First-principles data

Task: estimate the DFT (PBEsol) result for Al3GaAsSb3 (P3m1, #156) (+1% biaxial strain in the (10-10) plane).
Answer: energy relative to the unstrained structure 1.852 meV/atom and average in-plane stress (σxx + σyy)/2 (tensile > 0) 1.099 GPa

Task: estimate the MACE-MPA-0+D3(BJ) (machine-learned potential) result for CdBi2S4 (R-3m) (+1.5% uniaxial strain along [1-100], other dimensions held).
Answer: energy relative to the unstrained structure 1.427 meV/atom and uniaxial stress (tension positive) 1.239 GPa